Computed values

Crystal; Case; Functional; Remark; Result
a free-standing (111) film of 5 cation layers cut from cubic P-43m ZrO2; with 4 H2O taken up on each face per 45 Å² cell; PBEsol on r²SCAN+rVV10 geometries; "the same calculation in r2SCAN+rVV10 missed its lab check; the film left that phase as it relaxed, and what it became depends on the search; the bare film was held to its symmetry"; energy change from the bare film (per H2O taken up, negative if favorable) -1.097 eV
vacuum-separated HfO₂ (001) slab containing 6 cation planes and constructed from the non-centrosymmetric orthorhombic structure (space group Pca2_1); polar axis c, with 1 × (O replaced by N on the positive face and O replaced by F on the negative face) per 26 Å² cell; one-shot HSE06 on r²SCAN+rVV10 orbitals and geometries; "not checked against measurements; rough, as the bare film leaves this phase"; energy change from the bare film (per pair of charges put on the faces, taking up HF and NH3 and giving off H2O, negative if favorable) 2.719 eV
vacuum-separated Hf₀.₅Zr₀.₅O₂ (001) slab containing 8 cation planes and constructed from the non-centrosymmetric orthorhombic structure (space group Pca2_1); polar axis c, Hf and Zr in alternate planes, with 2 × (O replaced by 2 F) on each face per 26 Å² cell, faces named by its polarization as cut; r²SCAN on r²SCAN+rVV10 geometries; "not checked against measurements; the film left that phase as it relaxed, and what it became depends on the search; rough, as the bare film leaves this phase"; energy change from the bare film (per O replaced by 2 F, taking up HF and giving off H2O, negative if favorable) -2.715 eV